Computed values

Calculations on MgI2 (R-3m) (-2.4% biaxial strain in the (0001) plane) with PBE+D3(BJ) yield an ε$_{zz}$ (z normal to the (0001) plane) of 1.265 %.